With PET-OMat-S (machine-learned potential), we obtain for In2GaP2Sb in Imm2 an isotropic shear modulus μ (Hill approximation) of 30.70 GPa, an E_Hill of 77.23 GPa, a Poisson's ratio (Hill) of 0.258, a hardness (Vickers, empirical estimate) of 4.635 GPa, a polycrystalline P-wave velocity of 4.392 km/s and a transverse sound velocity vt of the polycrystalline aggregate of 2.508 km/s. With SOGGA, we obtain for Mg3ZnSe4 in P-43m an isotropic shear modulus μ (Hill approximation) of 16.38 GPa, an E_Hill of 44.48 GPa, a c11 of 64.87 GPa and a c12 of 46.00 GPa. With MACE-MPA-0 (machine-learned potential), we obtain for Pd9TaCdMg in I4/mmm an isotropic shear modulus μ (Hill approximation) of 58.64 GPa, an E_Hill of 154.7 GPa, a maximum zone-centre phonon frequency ω_max of the modelled cell of 224.4 1/cm, a mixing energy relative to Mg2TaPd9 and Cd2TaPd9 in the P4/mmm structure of 1.142 meV per atom, a Poisson's ratio (Hill) of 0.319 and a polycrystalline P-wave velocity of 4.474 km/s. Calculations on Rb2RuI6 in Fm-3m with PBEsol yield an isotropic shear modulus μ (Hill approximation) of 5.93 GPa, an E_Hill of 15.67 GPa, a c11 of 19.37 GPa, a c12 of 12.24 GPa, a c44 of 8.35 GPa and a maximum site-projected spin moment of 1.174 μ_B.